Simulation summary

* Tm2CdS4 [Fd-3m]: rVV10 lattice parameter along the a axis 11.208 angstrom [measured: a = 11.1 Å (spinel)]
* delafossite AgInO2 [R-3m]: SCAN computed bandgap 0.68 eV [measured: band gap 1.92 eV (α, delafossite)]